Calculated properties

crystal & space group & functional & result \\
\hline
Cu$_{2}$AgZn & P4/mmm & vdW-DF3-opt2 & volume 13.4 Å³/atom \\
ZrSn$_{2}$Se$_{6}$ & C2/m & optB88-vdW & energy of formation -0.63 eV/atom \\